OH-terminated amorphous Al₂O₃ (7.2 OH nm⁻²), C atom (bonded to 3 H and C; one of 3 alike) of intact adsorbed tBuNH2, adsorption density 0.90 nm⁻² by PBEsol ΔSCF on r2SCAN+rVV10 geometries (remark: one small patch, and a learned potential made the glass; the surface is metastable, as it has a lower form) → C 1s core-electron binding energy (CEBE) from the adsorbate-free substrate's vacuum level on a scale anchored to one measured line 290.53 eV
gas-phase conversion of TiF₄ to Ti(OOH)F₃ via protonolysis by H₂O₂ with release of HF by PW6B95-D3(BJ)//ωB97X-D3(BJ) (remark: the same calculation in ωB97M-V missed its lab check on activation energies) → ΔH‡ (298 K, singlet path, vs. separated reactants) 25.8 kJ mol⁻¹
(101)-oriented α-cristobalite SiO₂ with 4.9 single surface silanol groups per square nanometer, etch step (*O)2SiF2 + SF4(g) → (*O)SiF3 + *OSF3 (SF4 breaking the Si-O back bond; once the site has reacted with 1 HF), periodic slab with a lateral area of 1.63 nm² by r2SCAN+rVV10 (remark: not checked against measurements) → pre-reaction adsorption energy (negative = favorable) -0.54 eV, E_rxn (product minus isolated reactants) 0.31 eV, E(product) − E(separated reactants) at the best site found -0.15 eV
a-InGaZnO₄ at a low density of 5.24 g/cm³, Ga atom (bonded to 4 O; 3.78 Å from the defect) at an O vacancy holding one H (charge -1; as H on metal; the missing O was bonded to 1 In, 2 Ga and 1 Zn; nearest metals Zn at 1.6 Å, In at 2.0 Å, Ga at 2.3 Å, In at 3.2 Å and Ga at 3.4 Å) by LAK on r2SCAN geometries (remark: such values missed their lab check; a learned potential made the glass; it may ionize in a larger cell; metals trap two of the electrons, and in HSE06 such forms are almost never as stable as charge +1) → ⁷¹Ga QCC (C_Q) 13.7 MHz
gaseous Ru(iPrCp)⁻, triplet, anion of: (isopropylcyclopentadienyl)ruthenium by ωB97M-V//ωB97X-D3(BJ) (remark: the singlet is spin-contaminated, so the true gap is probably about twice this; a ground state's spin is unsure) → relative electronic energy of the singlet (triplet = 0) 0.17 eV
rutile TiO₂, magnesium interstitial defect, Δμ_i = 0 for all elements, relative to the elemental phases by r2SCAN with HSE06 band edges (remark: a lower state may be missing; not checked against measurements) → defect formation energy with E_F halfway between the VBM and CBM -3.65 eV, lowest-formation-energy charge state at midgap 2 e
reaction CuCl* + BH2* → Cu* + BH2Cl* on Cu(111) by harmonic transition-state theory on r2SCAN+rVV10//rev-vdW-DF2 (remark: the same calculation in rev-vdW-DF2 missed its lab check on barriers; the saddle is only one stage's, and another may be higher; DFT didn't follow the whole path) → log10 k_fwd (s⁻¹ per site, unit coverages) at 200 °C 10.3, log10 k_fwd (s⁻¹ per site, unit coverages) at 300 °C 10.7, log10 k_fwd (s⁻¹ per site, unit coverages) at 400 °C 10.9, lg(k_rev/s⁻¹) at 300 °C, site-normalised, unit coverages 12.2
AlN, nitrogen-on-aluminum antisite, total spin moment of 1 μB in the -3 charge state and 0 μB in the -4 charge state, with a metastable structure in the -3 charge state by DFT-r2SCAN (remark: an unsure charge correction; one vibration describes it poorly; such barriers missed their lab check, and real ones can be far lower) → ΔE_b for electron capture, q = -3 (classical, from potential energy curves along the configuration coordinate) 0.36 eV, Marcus-theory energy barrier to electron capture, initial charge -3 0.17 eV, hole capture barrier from Marcus theory (initial charge state -4) 2.11 eV
amorphous InGaZnO_x (In/Ga/Zn molar ratio 5/1/3), O atom (bonded to 3 In; 2.77 Å from the defect) at an O vacancy holding one H (charge +1; as H on metal; the missing O was bonded to 3 In and 1 Zn; nearest metals In at 2.0 Å, In at 2.2 Å, Zn at 2.2 Å, In at 2.7 Å and In at 3.5 Å) by HSE06 on r2SCAN geometries (remark: such values missed their lab check; a learned potential made the glass) → ¹⁷O quadrupole coupling C_Q (eQV_zz/h) 5.32 MHz
H⁻ formation from gaseous SiHF by electron-induced ion-pair dissociation, leaving SiF⁺ by r2SCAN-D4//ωB97X-D3(BJ) (remark: not checked against measurements) → E_th (thermochemical, 0 K) 9.90 eV
gaseous Zn(acac)⁻, singlet, anion of: (acetylacetonato)zinc by ωB97X-D3(BJ) → centre-to-ligand Zn–O distance 2.405 Å, O–Zn–O interatomic angle 75 °
cubic diamond (C), monovacancy paired with an arsenic substitutional, charge 0, spin 1/2, about C2h symmetry, nucleus: C with 4 C at 1.52 to 1.56 Å, 1.52 Å from the atom with the most spin, mean of 4 alike by DFT-HSE06 → ¹³C hyperfine tensor eigenvalue with the smallest absolute value -2.38 MHz, ¹³C hyperfine principal value A_2 (intermediate in magnitude) -7.70 MHz, ¹³C hyperfine principal value A_zz (largest in magnitude) -8.40 MHz, core-polarization contribution to the ¹³C isotropic hyperfine coupling constant -1.31 MHz
fluorosilicate glass (SiOF) with 7% F (modelled as Si36F8O68), reaction Si-F + H2O → Si-OH + HF of one molecule with one Si-F bond, at one 1.59 Å bond picked for a low transition state, with the attacked Si bonded to 1 F and 3 O, and the leaving F to 1 Si by r2SCAN+rVV10 (remark: barely checked against measurements; the glass is a bond-switching model; probably about 0.2 eV too low, to judge by coupled cluster on molecules) → transition-state energy relative to the gas-phase molecule and pristine glass 0.65 eV, E_a (from the molecule's lowest state next to the bond) 1.10 eV
clean ruthenium (0001) surface, ordered monolayer of the carboxylic acid C13H23F3O2 (R-COOH → RCOO* + ½ H2, R = 12,12,12-trifluorododecyl), areal density 3.17 nm⁻², 1-molecule supercell by optB88-vdW on rev-vdW-DF2 geometries (remark: not checked against measurements) → ΔE_rxn per molecule (vs uncoated surface + gas, negative if favourable) -2.72 eV
amorphous In-Ga-Zn oxide (In:Ga:Zn = 1:1:2), In atom (bonded to 6 O; 3.34 Å from the defect) at an O vacancy holding one H (charge +1; as H on metal; the missing O was bonded to 1 In, 1 Ga and 2 Zn; nearest metals Zn at 1.9 Å, Ga at 1.9 Å, In at 2.2 Å, Zn at 2.4 Å and In at 3.4 Å) by HSE06 on r2SCAN geometries (remark: such values missed their lab check, which had only other elements; a learned potential made the glass; the sign means little, as η is near 1) → quadrupole coupling constant C_Q of ¹¹⁵In 374 MHz
bare NiO(100), reaction Ni* + 2 HCOOH(g) → Ni vacancy holding 2 H + Ni(HCOO)2(g) at a top Ni atom (originally bonded to 5 O), 1.38 nm² cell by RPBE//r2SCAN+rVV10 (remark: r2SCAN+rVV10 missed its lab check on which materials etch; another spin state is close in energy) → ΔE_rxn per atom removed (overall reaction) 0.74 eV